* hydroxylated m-HfO2(-111) with 2.3 terminal and 2.3 bridging OH groups per nm², reaction O-H* + O-HfCl3* → (O)2HfCl2* + HCl (later ligand exchange; following O-H* + HfCl4 → O-HfCl3* + HCl; the grafted Hf is bonded to two O and one OH of the surface), surface cell area 1.31 nm²: r²SCAN+rVV10 R(H-Cl) in the transition-state geometry, new bond 1.31 angstrom, transition-state interatomic distance of the O–H bond broken in the reaction 2.09 angstrom, TS bond length of the shorter of the two Hf–Cl bonds that are cleaved 2.91 angstrom, TS bond length of the longer of the two Hf–Cl bonds that are cleaved 3.17 angstrom, lower bound on the imaginary mode frequency at the first-order saddle point 279 1/cm
* TiN(111), with a full layer of O in the places of the next N, and H on one O in three, carrying the product of O-H* + MoO2Cl2 → O-MoO2Cl* + HCl, reaction MoO2Cl* + H2 → MoHO2* + HCl, 0.93 nm² surface unit cell: r²SCAN+rVV10 (remark: a structure isn't fully relaxed) H–Cl separation at the saddle point for the bond that forms 1.34 angstrom, Mo–H separation at the saddle point for the bond that forms 1.77 angstrom, H-H distance at the transition state, for a bond that the reaction breaks 1.46 angstrom, minimum possible magnitude of the transition state's imaginary frequency 465 1/cm